{"formula": "Ti3TaGe2C2", "sg": "P3m1", "xc": "r2SCAN+DMFT at 600 K with a fixed double counting, paramagnetic", "paramagnet's gap by DMFT [eV]": 0.0, "mass enhancement by DMFT": 1.09, "largest instantaneous local moment along one axis by DMFT [μB]": 1.55, "paramagnet's largest lasting local moment along one axis by DMFT [μB]": 0.09}
{"formula": "K2PbO2", "sg": "P-1", "xc": "r2SCAN+rVV10", "volume [Å³ per atom]": 22}
{"formula": "SrSc2O", "sg": "R-3m", "xc": "r2SCAN meta-GGA", "density [g/cm³]": 3.74, "energy above competing phases [meV/atom]": 338, "cohesive energy [eV/atom]": 4.44, "states at Fermi level [per eV per atom]": 0.42}
{"formula": "CaRh2O4", "sg": "Pnma", "xc": "r2SCAN+rVV10", "shear modulus [GPa]": 89, "Young's modulus [GPa]": 234}